First-principles data

NiCrF6 (space group #148) | HSE06 hybrid DFT | calculated minimum direct band gap: 2.781 eV | largest on-site spin moment: 1.816 μB
Rb2NaAlF6 (space group Fm-3m), on the lattice of K2NaAlF6 | DFT (PBEsol) (remark: doubtful) | hole effective mass (harmonic mean over directions): 3.867 mₑ